DFT results

compound & symmetry & system & method & remark & result \\
\hline
alpha-Al2O3 & - & gallium-for-aluminum substitution (Ga_Al), charge -1, spin 1/2, about C3 symmetry, nucleus: Ga with 6 O at 2.00 to 2.26 Å, part of the defect and with the most spin & r²SCAN on HSE06 geometries & this charge is never the stable one & CQ(⁶⁹Ga) 19.7 MHz; Voronoi atomic spin population ρ 0.434 electrons \\
N on O's site in amorphous In-Ga-Zn oxide (In:Ga:Zn = 3:2:1) & - & at an O site originally bonded to Ga at 1.85 Å, Ga at 1.88 Å, In at 2.20 Å, Fermi level at the conduction band minimum, against ½N2 and ½O2 & r²SCAN & a learned potential made the glass; not checked against measurements, and a related check on crystals missed; a single hole may be bound too weakly; one site in one model & defect formation energy, q = 0 4.47 eV \\
amorphous Si3N4, surface groups: 4.3 NH2/nm² + 4.3 NH/nm² & - & reaction nPrCOOH → C4H7O2* + H* (by O-H scission, opening one of the surface's Si-N bonds; nPrCOOH = butanoic acid), at a gas pressure of 10 Pa, in a 1.16 nm² simulation cell & transition-state theory on optB88-vdW//r²SCAN+rVV10 & r2SCAN+rVV10 missed its lab check on sticking probabilities; its edge-sharing tetrahedra may be unusually reactive; one patch of a glass that a learned potential made; the product can fall back, so it assumes a further step that takes 1 s; the slab has a lower form; with estimated vibrations & log10 of the site-normalized net reaction rate in s⁻¹ at 150 °C, with competing channels neglected 0.2; log10 of the site-normalized net reaction rate in s⁻¹ at 250 °C, with competing channels neglected -2.4; log10 of the site-normalized net reaction rate in s⁻¹ at 350 °C, with competing channels neglected -4.3; log10 of the site-normalized net reaction rate in s⁻¹ at 450 °C, with competing channels neglected -5.6 \\
Rh & Fm-3m & cleavage through a sheet of Be on Rh sites in the (111) plane, 4.0 Be per nm² or 1 per 4 primitive cells of the plane, neutral cell, cut between atomic planes 2.19 Å apart, with Be in the crystal before cleaving & r²SCAN & - & partial charge on beryllium from Bader analysis 1.49 e; d_min(Be-Rh) 2.638 Å; length increase ΔL perpendicular to the sheet -0.06 Å \\
gaseous GeMeCl⁺ & - & doublet, cation of: chloro(methyl)germanium & ωB97X-D3(BJ) & - & Hirshfeld atomic charge of Ge 0.73 e; net Hirshfeld charge on the Me ligand 0.21 e; Hirshfeld atomic charge of Cl 0.06 e; Hirshfeld atomic spin population of germanium 0.58; Hirshfeld spin population ρs(CH₃) 0.28; Hirshfeld atomic spin population of chlorine 0.14 \\
the gas-phase dissociative electron attachment e⁻ + SnH(NH2)3 → Sn(NH2)3 + H⁻ & - & - & B2GP-PLYP-D3(BJ)//ωB97X-D3(BJ) & not checked against measurements & thermochemical onset at 0 K 2.37 eV \\
CH2CC(ads) on Ru(10-15) & - & - & rev-vdW-DF2 & - & net QTAIM charge on the adsorbate -0.81 e; ΔΦ upon adsorption (1 adsorbate per 1.35 nm²) -0.09 eV; highest adsorbate normal-mode frequency (harmonic approximation) 3075 cm-1 \\
polar o-phase of HfO2 (Pca2₁) & - & coherent (nucleation-free) switching with polar-spacer role reversal, (111) film, -1% biaxial strain & HSE06 on r²SCAN+rVV10 geometries & another path to the same state is lower & computed VBM–CBM gap (at the transition state) 6.54 eV \\
the first transition state in the aqueous cleavage of the Zr-O bond of ZrF3-OZr(OH)3 (a cluster model of ZrO2) by H3PO4 & - & 3 further explicit waters, etchant at 1 mol/L, a path on which the metal first binds the new group; at this point: Zr-O forms & B3LYP-D4/C-PCM & - & Zr–O distance to the leaving group 1.937 Å; absolute value of the imaginary frequency 94 cm-1; length of the partially formed Zr-O bond 3.016 Å; angle between the forming bond and the leaving-group bond 77 deg \\
gas-phase reaction ZrF4(PMe3) → ZrF4 + PMe3 & - & - & a collision-limit estimate on CCSD(T)//PBE0-D3(BJ) & not checked against measurements & log10 of the upper-bound first-order rate constant (s⁻¹) in the high-pressure limit at 200 °C 8.5; log10 of the upper-bound first-order rate constant (s⁻¹) in the high-pressure limit at 300 °C 10.1; log10 of the upper-bound first-order rate constant (s⁻¹) in the high-pressure limit at 400 °C 11.3 \\
fluorinated ZnO(10-10) in the wurtzite structure, 11.9×10¹⁴ F/cm² & - & reaction Zn(dmae)* + F* → Zn vacancy + ZnF(dmae)(g) (dmae = 2-dimethylaminoethoxide) at a top Zn atom (originally bonded to 4 F and 1 O), 1.34 nm² surface cell & rev-vdW-DF2//r²SCAN+rVV10 & not checked against measurements; the surface is metastable, as it has a lower form & energy to desorb the etch product 2.96 eV \\
gas-phase dissociative ionization e⁻ + SiMe(SiH3) → SiMe + SiH3⁺ + 2 e⁻ & - & - & PBE0-D3(BJ)//ωB97X-D3(BJ) & not checked against measurements & thermochemical onset at 0 K 10.75 eV \\
cyclo[C(CHCH3)CHCHCHCH] adsorbed on Al-terminated RuAl(100) precovered with 7.4 Al per nm² & - & surface cell area 1.07 nm² & rev-vdW-DF2 & an adsorbed state may be short-lived & net QTAIM charge on the adsorbate -1.55 e; adsorption-induced work function change -0.37 eV; highest adsorbate normal-mode frequency (harmonic approximation) 3130 cm-1 \\
gas-phase dissociative ionization e⁻ + InMe2(nPr) → InMe(nPr)⁺ + CH3 + 2 e⁻ & - & - & ωB97M-V//ωB97X-D3(BJ) & not checked against measurements & thermochemical onset at 0 K 8.39 eV \\
amorphous 3:1:2 indium-gallium-zinc oxide & - & In atom (bonded to 4 O; 3.50 Å from the defect) at interstitial H (charge +1; as a hydroxyl; nearest metals Ga at 2.7 Å, In at 2.8 Å, In at 2.8 Å, In at 2.8 Å and Zn at 2.9 Å) & LAK on r²SCAN geometries & such values missed their lab check, which had only other elements; a learned potential made the glass; includes a lasting rearrangement of the glass & ¹¹⁵In quadrupolar coupling constant C_Q 184 MHz \\
Lu2Mo2C3 & No. 12 & r2SCAN-optimized geometry with lattice parameters b < c < a & PBEsol + Boltzmann transport with a constant mean free path & not checked against measurements & orbital magnetoresistance with the field perpendicular to the current (three-axis average, field × mean free path = 100 T nm) 2.4 %; orbital magnetoresistance with the field perpendicular to the current (three-axis average, field × mean free path = 1000 T nm) 72 %; longitudinal orbital MR (three-axis average, field × mean free path = 100 T nm) 1.1 %; longitudinal orbital MR (three-axis average, field × mean free path = 1000 T nm) 29 % \\
reaction Co(CO)3(NO)(g) + Si2H6(g) → CoSi2(s) + 3 CO(g) + 1/2 H2(g) + NH3(g) + H2O(g) & - & - & ωB97M-V with measured sublimation enthalpies and rev-vdW-DF2's formation energy of the solid & this method missed its lab check & enthalpy change of the reaction at 298 K -5.42 eV \\
gas-phase ion-pair formation e⁻ + AlH3(NHMe2) → AlH2(NHMe2)⁺ + H⁻ + e⁻ & - & - & r²SCAN-D4//ωB97X-D3(BJ) & not checked against measurements & thermochemical onset at 0 K 8.35 eV \\
amorphous InGaZnO4 (cooled at 270 K/ps) & - & Ga atom (neighbours O at 1.84, 1.86, 1.87 and 1.97 Å; nearest metal Zn at 2.90 Å; 1.86 Å from the defect) at an O vacancy (charge +1; the missing O was bonded to 2 In, 1 Ga and 1 Zn; nearest metals Ga at 1.9 Å, Zn at 2.0 Å, In at 2.2 Å, In at 2.3 Å and In at 3.7 Å) & r²SCAN & a learned potential made the glass; it may ionize in a larger cell; this form is never the stable one in HSE06 & s-orbital spin population in the atom's PAW sphere 0.012 electrons; p component of the local spin magnetization in the PAW sphere 0.010 electrons; local d spin magnetization in the PAW sphere 0.004 electrons \\
SiH adsorption on Ru/Si-terminated CsCl-type RuSi(110) & - & - & RPBE//rev-vdW-DF2 & the same calculation in rev-vdW-DF2 missed its lab check & E_form using SiH4 gas and H2 gas as references -0.09 eV \\
transition-state structure for vapor-phase formation of Hf(OC6H5)I3 and HI from HfI4 and C6H5OH & - & singlet path; second reactant: a molecular model of a phenolic hydroxyl; surface modeled: an oxidised carbon mask, or a resist & ωB97X-D3(BJ) & - & r_H–I (forming bond) 1.73 Å; BO_Mayer(H–I) of the forming bond 0.73 \\
amorphous WO3 slab model of tungsten native oxide with 4.1 OH/nm² relative to an amorphous SiO2 slab with 4.1 OH/nm² & - & initial uptake of tricarbonyl(trimethylenemethane)ruthenium after the inhibitor (dimethylamino)trimethylsilane (100 Pa; a layer with a one-molecule gap in each cell wherever it stays), P_prec = 10 Pa & transition-state theory on optB88-vdW//r²SCAN+rVV10 (no better than guessing on published processes) & r2SCAN+rVV10 missed its lab check on sticking probabilities; first steps on ideal surfaces, not a film's selectivity; one patch of a glass that a learned potential made; the reference surface relaxed to a lower form; the slab has a lower form; this approach missed its lab check on selectivity; uptake on SiO2 is rough; uptake on oxidised W is rough & log₁₀(r(oxidised W)/r(SiO2)), T = 150 °C 2.7 \\
crystalline Si3Ge (P-4m2) with 3.8×10²⁰ cm⁻³ of B impurities at 3.12% Ge-site occupancy & - & ordered alloy, neutral dopants in a periodic supercell, undoped r2SCAN lattice parameters, without SOC & LAK on r²SCAN geometries & the same calculation in HSE06 missed its lab check & rigid-band optical mass of the undoped host at the same hole density 0.340 mₑ; bare plasma frequency ωp of the pristine host under rigid-band p-type doping to the same carrier density 1.24 eV \\
Al(CH3)2Cl2* + NiCl* → Al(CH3)Cl2* + Ni(CH3)Cl* step on the (110) surface of NiAl with mixed Al/Ni termination & - & - & harmonic transition-state theory on optB88-vdW//rev-vdW-DF2 & the same calculation in rev-vdW-DF2 missed its lab check on barriers; only an estimate, as no saddle converged & log10 k_fwd (s⁻¹ per site, unit coverages) at 200 °C 2.3; log10 k_fwd (s⁻¹ per site, unit coverages) at 300 °C 4.0; log10 k_fwd (s⁻¹ per site, unit coverages) at 400 °C 5.1; log10 of the backward rate constant in site⁻¹ s⁻¹ at 300 °C and unit coverages -0.2 \\